Calculated properties

Li4NiSi2O7 (space group Cc)
functional: r2SCAN+U
bulk modulus B$_0$: 90 GPa

Ho2Cr2C3 (space group C2/m)
functional: DFT (r2SCAN)
bulk modulus B$_0$: 160 GPa

CuAu-ordered Ga$_2$AsP (space group P$\bar{4}$m2, No. 115)
functional: DFT (r2SCAN)
bulk modulus B$_0$: 80 GPa

cubic BaSr$_3$O$_4$ (space group Pm$\bar{3}$m, No. 221)
functional: DFT (r2SCAN)
bulk modulus B$_0$: 88 GPa